DFT results

hydroxylated wurtzite ZnO(0001), with 5.6 bridging OH per nm², Zn atom (in C2H5OZn; bonded to O, and to 2 O of the surface) of the adsorbed product of the step O-ZnEt* + H2O2 → O-Zn(OEt)* + H2O (earlier: ZnEt2 binds at O-H and loses Et as C2H6), coverage 0.92 per nm²; PBEsol ΔSCF on r²SCAN+rVV10 geometries (remark: its lab check passed, but had no case like this; the slab has an unscreened polarization field; the slab's own field lowers the top's lines by roughly 0.2 eV against the substrate's; its calibration, in a metal, may not carry over; the product may have lower forms); EB(Zn 2p3/2) (adsorbate-free surface E_vac = 0, calibrated to one experimental line): 1024.46 eV